DFT results

glassy In$_{2}$O$_{3}$, O atom (bonded to 3 In; 2.44 Å from the defect) at interstitial H (charge -1; as H on metal; nearest metals In at 1.9 Å, In at 1.9 Å, In at 2.6 Å, In at 2.6 Å and In at 3.8 Å) by HSE06 on r²SCAN geometries (remark: such values missed their lab check; a learned potential made the glass; usually not the lowest form at this charge) -> quadrupole coupling C_Q of ¹⁷O 6.32 MHz